{"formula": "ordered ZnTe₀.₁₂₅Se₀.₈₇₅", "sg": "F4̄3m", "case": "Te_Zn defect, 16e Wyckoff site, (x, y, z) = (0.62, 0.62, 0.62)", "xc": "HSE06", "remark": "further charges may be stable", "(1+/2+) defect level above the top of the valence band [eV]": 0.21, "(1+/2+) defect level below the bottom of the conduction band [eV]": 1.86, "(0/1+) defect level above the top of the valence band [eV]": 0.61, "(0/1+) defect level below the bottom of the conduction band [eV]": 1.47, "(1−/0) defect level above the top of the valence band [eV]": 1.82, "(1−/0) defect level below the bottom of the conduction band [eV]": 0.25}